{"compound": "the aqueous equilibrium [Zn(H2O)6]²⁺ + I⁻ ⇌ [ZnI(H2O)5]⁺ + H2O", "method": "r2SCAN-D4/SMD//B3LYP-D4 with no outer waters", "remark": "the same calculation in ωB97M-V/SMD missed its lab check; the method's mean absolute error on like measurements is 8.8 log units", "log10 of the binding constant at 25 °C": 3.3}
{"compound": "zinc-blende GeSi", "space_group": "F-43m", "system": "Er on Si's site, ordered model, charge -1, Er relaxed off the site, no free-carrier scattering", "method": "r2SCAN + T-matrix and Boltzmann transport", "remark": "this method missed its lab check on dopants that give free carriers; the real, disordered material conducts heat much less well; rough, as an atom is too loosely held to be harmonic", "threshold defect concentration (lowering the lattice thermal conductivity at 300 K by 10%) [cm⁻³]": 7.6e+17, "threshold defect concentration (lowering the lattice thermal conductivity at 300 K by 50%) [cm⁻³]": 1.2e+19}
{"compound": "TiN(001)/monoclinic HfO2(010)/TiN(001) capacitor with excess oxygen (3.7 atoms/nm²)", "system": "Hf atom (bonded to 6 O at 2.04 to 2.16 Å; 3.4 Å into the monoclinic HfO2(010) from the electrode's outer plane) in a stack", "method": "PBEsol ΔSCF on r2SCAN geometries", "remark": "atoms' shifts narrowly missed their lab check; one small model of the interface; a final state screened by an electron from the metal, up to 1 eV under the poorly screened one; the shift's zero is unsure by a few tenths of an eV; the frozen core made Hf's shifts 21% too large in test molecules", "core-level Hf 4f binding-energy shift (relative to the mean line 3 to 5.5 Å from the metal in the monoclinic HfO2(010)) [eV]": 0.05, "initial-state part of the Hf 4f shift (relative to the mean line 3 to 5.5 Å from the metal in the monoclinic HfO2(010)) [eV]": 0.14, "final-state (screening) part of the Hf 4f shift (relative to the mean line 3 to 5.5 Å from the metal in the monoclinic HfO2(010)) [eV]": -0.09}
{"compound": "unsupported (111) nanosheet comprising 10 cationic layers of m-Hf0.5Zr0.5O2 (P21/c)", "system": "Hf and Zr in alternate planes, bare", "method": "r2SCAN+rVV10", "remark": "not checked against measurements", "mean bond length of O bound to 2 cations (at the face with the higher vacuum level) [Å]": 2.00, "mean Bader charge of O bound to 2 cations (at the face with the higher vacuum level) [e]": -1.25, "mean bond length of O bound to 3 cations (at the face with the higher vacuum level) [Å]": 2.15, "mean Bader charge of O bound to 3 cations (at the face with the higher vacuum level) [e]": -1.33, "mean bond length of O bound to 4 cations (at the face with the higher vacuum level) [Å]": 2.21, "mean Bader charge of O bound to 4 cations (at the face with the higher vacuum level) [e]": -1.34}
{"compound": "InGaZnO4 (amorphous)", "system": "O atom (neighbours Ga at 1.84 Å (which has 4 O), Ga at 1.85 Å (4 O), In at 2.21 Å (6 O)), defect-free, quenched sample 8, 1 eV broadening, energy scale calibrated to ZnO's measured peak", "method": "r2SCAN with a full core hole", "remark": "not checked against measurements; a learned potential made the glass", "peak cross-section of the O K-edge absorption (1st of 2 peaks) [Mb]": 1.19, "peak cross-section of the O K-edge absorption (2nd of 2 peaks) [Mb]": 0.33}
{"compound": "amorphous oxide with a metal composition of In:Ga:Zn = 1:3:2", "system": "O atom (bonded to 1 In, 1 Ga and 2 Zn; 2.67 Å from the defect) at an O vacancy (charge 0; the missing O was bonded to 1 Ga and 3 Zn; nearest metals Zn at 1.4 Å, Ga at 1.6 Å, Zn at 2.0 Å, Zn at 2.0 Å and Ga at 3.1 Å)", "method": "HSE06 on r2SCAN geometries", "remark": "such values missed their lab check; a learned potential made the glass; the sign means little, as η is near 1", "quadrupole coupling C_Q of ¹⁷O [MHz]": 3.31}
{"compound": "aqueous conversion of [Zn(C6H6O7)(H2O)3] (octahedral, singlet, ligand bound by 1 alcohol OH and 2 carboxyl O, protonated at carboxyl O and coordinated alcohol O) to [Zn(C6H6O7)(H2O)5] (octahedral, singlet, ligand bound by 1 carboxyl O, protonated at alcohol O and carboxyl O)", "system": "balanced by liquid water; ligand, in any protonation state: citrate", "method": "PBE0-D3(BJ)/SMD//B3LYP-D4 with no outer waters", "remark": "not checked against measurements", "standard Gibbs energy change at 25 °C [kJ/mol]": 6.4}
{"compound": "WBr4* dissociation to WBr3* + Br* at the (110) surface of tungsten", "method": "harmonic transition-state theory on r2SCAN+rVV10//rev-vdW-DF2", "remark": "the same calculation in rev-vdW-DF2 missed its lab check on barriers; the barrier may be too low, as DFT didn't follow the whole path; a reactant or product has no intact minimum", "log10 of the forward rate constant in s⁻¹ (200 °C)": 10.6, "log10 of the forward rate constant in s⁻¹ (300 °C)": 10.9, "log10 of the forward rate constant in s⁻¹ (400 °C)": 11.2}
{"compound": "loss of F⁻ from gaseous GaF2⁻ to give GaF", "method": "ωB97M-V//ωB97X-D3(BJ)", "remark": "not checked against measurements", "dissociation energy at 0 K [eV]": 2.41}
{"compound": "free-standing HfO2 slab (parent phase: tetragonal P42/nmc, orientation: (110), cation layers: 6)", "system": "indexed on a 3.6 × 3.6 × 5.2 Å cell, with 1 × (3 O replaced by 2 N) on each face per 26 Å² cell", "method": "r2SCAN on r2SCAN+rVV10 geometries", "remark": "not checked against measurements", "energy of the crystal that it was cut from relative to the bulk monoclinic (P21/c) phase [meV per cation]": 147.5}
{"compound": "transition state of the gas-phase reaction Al(CH3CH(CH3)O)(CH3)2 + Si(OH)(OSiH3)3 → Al(CH3CH(CH3)O)(CH3)(OH) + Si(CH3)(OSiH3)3", "system": "singlet path; second reactant: a molecular model of a lone silanol; surface modeled: silica", "method": "ωB97X-D3(BJ)", "magnitude of the imaginary frequency [cm-1]": 76, "total Hirshfeld charge on the first reactant's atoms [e]": 0.20}
{"compound": "β-Si3N4(0001) with no adsorbed species", "system": "band of the C-H stretch of CH3 bonded to N (the 3rd highest in wavenumber of 3 such; one mode per cell) at the reacting site after the step Hf(NEtMe)4 → Hf(NEtMe)3* + NEtMe*, 1.5 nm² cell", "method": "PBEsol", "remark": "the product may have lower forms", "mean length of the stretching bonds [Å]": 1.143}
{"compound": "Si(111), with one H on each top Si atom, after adsorbing 5.2 H per nm²", "system": "removal of one surface atom as SiH3(g), 1.15 nm² cell", "method": "r2SCAN+rVV10", "remark": "not checked against measurements; a rebuilt layer, which a real surface needn't reach; an upper bound", "removal energy (at the easiest site found, with any ligands taken from the surface) [eV]": 3.03}
{"compound": "loss of one Cl from SiCl2OC(CH3)(CHC(CH3)(O))* to form SiClOC(CH3)(CHC(CH3)(O))* and Cl* on mixed Co/Si-terminated CoSi(100)", "method": "r2SCAN+rVV10//rev-vdW-DF2", "remark": "the same calculation in rev-vdW-DF2 missed its lab check; the slab's lower magnetic state isn't used", "activation barrier from the adsorbed reactant [eV]": 0.38}
{"compound": "one Sb atom on free-standing pristine monolayer 1H-WSe2", "system": "at the transition state for passing through", "method": "r2SCAN+rVV10", "distance from the sheet's mid-plane [Å]": 1.23, "Bader charge of Sb [e]": 0.48, "Hirshfeld moment of Sb [μB]": 0.16, "net spin moment [μB]": 1, "shortest Sb-Se distance [Å]": 2.47, "shortest Sb-W distance [Å]": 2.59}
{"compound": "Co substituting for Al at the Σ3 (112)[1-10] symmetric tilt grain boundary in CsCl-type RuAl", "system": "1.15 solute atoms per nm²", "method": "r2SCAN + Landauer transport", "remark": "this method missed its lab check on pure metals' clean boundaries; what a magnetic solute adds depends strongly on the functional; the functionals differ on the solute's moment; may not be converged", "specific resistance added to the clean boundary's [fΩ m²]": 0.116, "specific resistance [fΩ m²]": 0.771, "mean electron reflection probability [%]": 51.2, "Landauer conductance per area [×10¹⁵ S/m²]": 0.6642}
{"compound": "Si dangling bond (two Si and one O back bonds) near the interface of HfO2 on Si(001) with a SiO2 interlayer", "system": "0.5 Å into the Si from interface 4, the lower (001) face of Si against SiO2, total charge 0, reaction: Si• + H2O → Si-OH + H", "method": "r2SCAN + harmonic transition-state theory", "remark": "one path at one site in one model; the released atom ends up bonded, not free; only H's modes are counted; no tunnelling; not checked against measurements", "kinetic isotope effect on the forward rate, hydrogen over deuterium (at 125 °C)": 6.9, "kinetic isotope effect on the forward rate, hydrogen over deuterium (at 400 °C)": 3.2, "kinetic isotope effect on the reverse rate, hydrogen over deuterium (at 125 °C)": 3.0, "kinetic isotope effect on the reverse rate, hydrogen over deuterium (at 400 °C)": 2.0}
{"compound": "Mo(110), with half a layer of O in threefold hollows (2×1)", "system": "Mo atom (in Cl4Mo; bonded to 4 Cl, and to 2 O of the surface) of reacted MoCl5 (split into Cl4Mo (on Mo and O) and Cl (on Mo)), coverage 0.89 per nm²", "method": "r2SCAN+rVV10", "remark": "other products may be lower", "shortest bond length Mo-Cl [Å]": 2.28, "longest bond length Mo-Cl [Å]": 2.63, "shortest bond length Mo-O (to the surface) [Å]": 2.10, "longest bond length Mo-O (to the surface) [Å]": 2.14, "height above the adsorbate-free surface's top heavy atom [Å]": 1.7}
{"compound": "SiO2(101) (α-cristobalite, single SiOH: 4.9 nm⁻²)", "system": "C atom (in a molecule with no bond to the surface; bonded to 2 H and 2 C; one of 2 alike) of intact adsorbed (benzene)(1,3-cyclohexadiene)ruthenium, coverage 0.61 per nm²", "method": "HSE06 ΔSCF on r2SCAN+rVV10 geometries", "remark": "not checked against measurements", "core-level C 1s binding-energy shift (relative to C bonded to 2 H and 2 C in gaseous Ru(C6H6)(chd)) [eV]": 0.25}
{"compound": "tetragonal HfO2 (P42/nmc) whose cation sites are 6.25% La and 6.25% Al and whose O sites are 3.12% vacant for charge compensation", "system": "stress-free, one quasi-random Hf28La2Al2O62 cell", "method": "r2SCAN+rVV10", "remark": "this method missed its lab check; the tetragonal cell is distorted, and is tetragonal only on average", "mean static permittivity (at fixed strain)": 25.2, "lowest principal static permittivity (at fixed strain)": 22.8, "middle principal static permittivity (at fixed strain)": 25.6, "highest principal static permittivity (at fixed strain)": 27.3}
{"compound": "Zn impurity at the Σ5 (210)[001] symmetric tilt grain boundary in face-centered cubic Rh", "system": "substituting for Rh 3.6 Å from the boundary plane, one solute atom per 0.81 nm²", "method": "r²SCAN", "remark": "this method missed its lab check", "segregation energy from a substitutional site in bulk Rh (negative if bound) [eV]": -0.09}
{"compound": "wurtzite AlN with 8.33% Ca and 8.33% Ti on the cation sublattice", "system": "stress-free, one quasi-random Al40Ca4Ti4N48 cell, lowest unconstrained path found for polarization reversal in 48 formula units", "method": "HSE06 on r2SCAN+rVV10 geometries", "calculated band gap (at the transition state) [eV]": 3.03}
{"compound": "electron-attachment-induced cleavage of vapor-phase MoHCl4 into neutral MoCl4 and the atomic hydrogen anion", "method": "B2GP-PLYP-D3(BJ)//ωB97X-D3(BJ)", "remark": "not checked against measurements", "thermochemical threshold energy at 0 K [eV]": 0.78}
{"compound": "aqueous Si–H oxidation of SiH3-H with H2O2 as the oxidant", "system": "3 further explicit waters, etchant at 1 mol/L, one-step oxidation", "method": "ωB97M-V/SMD//B3LYP-D4", "remark": "this method missed its lab check; the change with temperature is unreliable", "Gibbs energy barrier at 80 °C (largest rise from the reactants or any minimum reached first) [kJ/mol]": 149.3, "log10 of the Eyring rate per bond in s⁻¹ (80 °C, 1 mol/L of etchant)": -9.2}
{"compound": "gas-phase reaction Ru(EtCp)Me(CO)2 + NH3 → Ru(EtCp)(NH2)(CO)2 + CH4", "method": "CCSD(T)//PBE0-D3(BJ)", "remark": "not checked against measurements; the barrier from the reactants' complex may be much higher", "activation enthalpy at 298 K (one step, from separated reactants) [kJ/mol]": 242.7}
{"compound": "B-substituted wurtzite Al0.75Sc0.25N (8.33% cation-site substitution)", "system": "stress-free, one quasi-random Al32Sc12B4N48 cell", "method": "PBEsol", "remark": "not checked against measurements", "lattice constant a [Å]": 3.211, "lattice constant c [Å]": 4.950}
{"compound": "SiC", "space_group": "P63mc", "system": "Sn substituting for Si at the C-core basal-plane 90° Shockley partial, 4H polytype, Burgers vector 1/3⟨1-100⟩, line along ⟨11-20⟩, glide plane (0001), core structure: glide set, with the double-period reconstruction, one defect per 12.3 Å of line", "method": "HSE06 on r2SCAN geometries", "remark": "not checked against measurements", "most stable charge state (at the core, Fermi level at mid-gap) [e]": 0.00, "most stable charge state (in the bulk, Fermi level at mid-gap) [e]": 0.00}
{"compound": "CuAl2", "space_group": "I4/mcm", "system": "migration of the phosphorus interstitial, in the fastest direction, along [001], under 1 bar each of PH3 and H2, as if the solution stayed dilute and no compound formed", "method": "PBEsol + harmonic transition-state theory on rescaled r2SCAN geometries and vibrations", "remark": "not checked against measurements", "log10 of the permeability in atoms/(m s) (100 °C)": 5.4, "log10 of the permeability in atoms/(m s) (400 °C)": 13.3, "log10 of the permeability in atoms/(m s) (800 °C)": 17.1}
{"compound": "the gas-phase reaction SiMe3(OiPr) → SiMe3 + OiPr", "method": "a collision-limit estimate on ωB97M-V//PBE0-D3(BJ)", "remark": "not checked against measurements", "log10 of an upper bound on the high-pressure rate constant in s⁻¹ (200 °C)": -35.8, "log10 of an upper bound on the high-pressure rate constant in s⁻¹ (300 °C)": -26.1, "log10 of an upper bound on the high-pressure rate constant in s⁻¹ (400 °C)": -19.3}
{"compound": "reaction Ru(cyclo[C(C(CH3)2)CHCHC(CH3)CHCH])(chd)* → Ru(chd)* + cyclo[C(C(CH3)2)CHCHC(CH3)CHCH]* on Ru(10-11)", "system": "chd: 1,3-cyclohexadiene", "method": "harmonic transition-state theory on optB88-vdW//rev-vdW-DF2", "remark": "the same calculation in rev-vdW-DF2 missed its lab check on barriers; close to its periodic image, so may depend on the cell's size", "log10 of the forward rate constant in s⁻¹ (200 °C)": 7.7, "log10 of the forward rate constant in s⁻¹ (300 °C)": 8.8, "log10 of the forward rate constant in s⁻¹ (400 °C)": 9.5, "log10 of the backward rate constant in s⁻¹ (300 °C, per site at unit coverages)": -0.6}
{"compound": "C14 Laves phase Mg2Cu3Si", "system": "(10-10) top surface, current along [-12-10], single crystal with fully diffuse surfaces", "method": "r2SCAN + a Boltzmann size-effect model", "remark": "not checked against measurements; its bulk resistivity comes from a calculation that missed its lab check", "thin-film resistivity at 295 K (5 nm thick) [μΩ cm]": 19.4, "thin-film resistivity at 295 K (10 nm thick) [μΩ cm]": 15.5, "thin-film resistivity at 295 K (20 nm thick) [μΩ cm]": 13.1}
{"compound": "gaseous GaPhCl2", "system": "name: dichloro(phenyl)gallium", "method": "binary-encounter-Bethe (BEB) theory on Hartree-Fock orbitals with an ωB97M-V threshold", "remark": "not checked against measurements", "electron-impact ionization rate coefficient (Maxwellian electrons, kT = 2 eV) [m³/s]": 4.7e-16, "electron-impact ionization rate coefficient (Maxwellian electrons, kT = 3 eV) [m³/s]": 3.9e-15, "electron-impact ionization rate coefficient (Maxwellian electrons, kT = 5 eV) [m³/s]": 2.6e-14, "electron-impact ionization rate coefficient (Maxwellian electrons, kT = 10 eV) [m³/s]": 1.4e-13}